We ran PBEsol at r²SCAN's lattice on interstitial Si in 4H-silicon carbide (4H polytype, charge state +4, C_3v symmetry) and found that its mean separation of the defect's silicon atom from 4 neighbouring carbon atoms is 1.830 angstrom.